First-principles data

Calculations on a Ga atom (bonded to 3 O and 2 H; to 4 O without the defect; 1.69 Å from the defect) at an O vacancy holding two H (charge 0; as two H on metals; the missing O was bonded to 2 Ga and 1 Zn; nearest metals Ga at 1.7 Å, Ga at 1.9 Å, Zn at 2.0 Å, Zn at 3.8 Å and In at 3.9 Å) in amorphous form of InGaZnO₄ with LAK on r²SCAN geometries (remark: such values missed their lab check; a learned potential made the glass) yield a gallium-71 quadrupolar coupling C_Q of 20.4 MHz.